{"formula": "intermetallic BaSrBi", "sg": "P4/nmm", "xc": "r²SCAN", "density of states N(E) averaged over approximately EF ± 0.4 eV [states/eV per atom]": 1.006}
{"formula": "B2PSb", "sg": "R3m", "case": "(11-20) slab, 8.6-Å-thick slab", "xc": "r²SCAN", "calculated Eg [eV]": 0.32}
{"formula": "beryllium oxide BeO", "sg": "P63/m", "case": "neutral Be self-interstitial (Be(i)), 36-atom simulation cell, Be-rich chemical potentials", "xc": "r²SCAN", "formation energy [eV]": 2.70}
{"formula": "GaAlPAs", "sg": "P3m1", "case": "(11-20) surface, 7.8 Å film", "xc": "r²SCAN", "VBM depth below vacuum [eV]": 5.73}
{"formula": "zirconium tantalum aluminum carbide ZrTa2AlC4", "sg": "P1", "xc": "r²SCAN", "density of states N(E) averaged over approximately EF ± 0.4 eV [states/eV per atom]": 0.174}
{"formula": "intermetallic WCr", "sg": "Imma", "case": "(001) slab, 8.5-Å-thick slab", "xc": "r2SCAN+rVV10", "E_vac − EF [eV]": 4.95}
{"formula": "SrPtTeO6", "sg": "P312", "xc": "PBEsol", "reciprocal of the direction-averaged inverse hole effective mass [m₀]": 2.651, "polycrystalline shear modulus in the Voigt-Reuss-Hill approximation [GPa]": 45.94, "E_Hill [GPa]": 120.2, "elastic constant C11 [GPa]": 218.7, "elastic constant C12 [GPa]": 114.0}
{"formula": "potassium selenide K2Se5", "sg": "C2/m", "case": "(010) slab, 12.4-Å-thick slab", "xc": "r²SCAN", "VBM depth below vacuum [eV]": 4.59}
{"formula": "RuCu2Al6", "sg": "P-3m1", "case": "(11-20) surface, 8.1 Å film", "xc": "HSE06", "remark": "doubtful: it includes the strain energy of another functional's geometry", "surface formation energy [J m-2]": 1.41}
{"formula": "tetragonal YSi2", "case": "(110) slab, 8.3-Å-thick slab", "experimental value": "bulk YSi2 (phase not stated): band gap 0 eV (metallic, no gap)", "xc": "HSE06", "calculated Eg [eV]": 0.00}
{"formula": "intermetallic PdAu3In", "sg": "C2/c", "case": "Hg replacing In (HgIn), 1/6 substitution", "xc": "SevenNet-l3i5 (machine-learned potential)", "ΔE_sub [eV]": 0.78}
{"formula": "Zr3Mn3Ge2Si", "case": "(10-10) film, about 11 Å thick (on the ordered crystal's own axes), with Pb for the outermost Ge", "xc": "vdW-DF2", "density of states N(E) averaged over approximately EF ± 0.2 eV [states/eV per atom]": 0.876, "spin polarization near EF [%]": -24.72, "largest on-site spin moment [μB]": 2.494}
{"formula": "TaNbMo2Co10Al2", "sg": "Imm2", "xc": "HSE06", "formation energy [eV per atom]": 0.30}
{"formula": "titanium cobalt germanide Ti4Co7Ge6", "sg": "Im-3m", "case": "Zn replacing Ge (ZnGe), 1/12 substitution", "xc": "PBEsol", "density of states N(E) averaged over approximately EF ± 0.4 eV [states/eV per atom]": 0.597}
{"formula": "hafnium titanium vanadium silicide HfTiV8Si6", "sg": "C2", "case": "neutral vanadium vacancy (Vac(V)), 32-atom supercell, referenced to the pure elements", "xc": "r2SCAN+D3(BJ)-ATM", "remark": "doubtful: it includes the strain energy of another functional's geometry", "formation energy [eV]": 2.99}
{"formula": "manganese platinum selenide MnPt2Se6", "sg": "C2/m", "xc": "HLE16", "net spin moment [μB/atom]": 0.33}
{"formula": "YScN2", "sg": "C2/m", "case": "neutral N vacancy (next to 1 Sc and 5 Y), 32-atom cell, from the pure elements", "xc": "r²SCAN", "formation energy [eV]": 3.85}
{"formula": "Lu2Si2O7", "sg": "P21/c", "case": "(010) slab, 10.6-Å-thick slab", "xc": "HSE06", "average nearest-neighbour interatomic distance [Å]": 1.721, "slab thickness between the outermost nuclei [Å]": 9.666, "shortest interatomic distance d_min [Å]": 1.608}
{"formula": "Sr2SbBr", "sg": "I41/amd", "case": "(110) slab, 9.2-Å-thick slab", "xc": "HISS+SOC", "VBM depth below vacuum [eV]": 3.92}
{"formula": "intermetallic Pt2AgCu4", "sg": "R3m", "xc": "BEEF-vdW", "remark": "doubtful: it includes the strain energy of another functional's geometry", "formation energy [eV per atom]": -0.02}
{"formula": "intermetallic Hf2Ni4ZnIn", "case": "(10-10)-cut slab, thickness t ≈ 7 Å", "xc": "TM", "E_vac − EF [eV]": 4.06}
{"formula": "Y5P4Sb", "sg": "R-3m", "case": "(11-20) surface, 8.0 Å film", "xc": "r2SCAN+SOC", "calculated Eg [eV]": 0.00}
{"formula": "intermetallic Ag6Al", "sg": "R-3", "case": "(11-20) slab, 3.8-Å-thick slab", "xc": "PBEsol", "surface formation energy [J m-2]": 1.20}
{"formula": "Pb4SnSe2Te3", "sg": "Imm2", "case": "(100) slab, 8.9-Å-thick slab", "xc": "HSE06", "calculated smallest valence-to-conduction band gap at the same k-point [eV]": 1.326}
{"formula": "yttrium scandium indium nitride YScInN3", "sg": "P2/m", "case": "P replacing N (PN) (next to 3 In, 1 Sc and 2 Y), 1/12 substitution", "xc": "LDA", "remark": "doubtful: it includes the strain energy of another functional's geometry", "ΔE_sub [eV]": 2.96}
{"formula": "intermetallic HfTi3Zn4", "sg": "P4/mmm", "case": "neutral antisite Hf on the Ti sublattice (HfTi) (site 1 of 2), 32-atom simulation cell", "xc": "r²SCAN", "average displacement of first-nearest-neighbor atoms away from the defect site [Å]": 0.071, "maximum host-atom displacement [Å]": 0.075}
{"formula": "indium aluminum chloride InAlCl6", "sg": "C2", "case": "2D sheet, 4-layer", "xc": "r2SCAN+rVV10", "calculated smallest valence-to-conduction band gap at the same k-point [eV]": 4.566}
{"formula": "In3Al4AsSb6", "sg": "R3m", "case": "neutral In vacancy (VIn) (next to 1 As and 3 Sb), 42-atom supercell, referenced to the pure elements", "xc": "PBEsol", "remark": "doubtful: it relaxed to a cell whose proportions differ from the given one's by over 8%", "formation energy [eV]": 1.76}
{"formula": "Sc5SbTe4", "sg": "I4/m", "case": "Br substituting for Te, 1 in 12", "xc": "r²SCAN", "density of states N(E) averaged over approximately EF ± 0.4 eV [states/eV per atom]": 0.734}
{"formula": "intermetallic La2Rh2Au", "sg": "Cmmm", "case": "(110) slab, 3.8-Å-thick slab", "xc": "HSE06", "density of states N(E) averaged over approximately EF ± 0.2 eV [states/eV per atom]": 0.498}
{"formula": "scandium sulfide Sc2S3", "sg": "P-3m1", "experimental value": "Sc2S3 (Fddd): band gap 2.78 eV", "xc": "rMS-RPBEl", "calculated Eg [eV]": 2.01}
{"formula": "TaPt3S4Se4", "sg": "P3m1", "case": "neutral Se vacancy (site 4 of 4), 36-atom cell, from the pure elements", "xc": "r2SCAN+D3(BJ)", "formation energy [eV]": 1.91}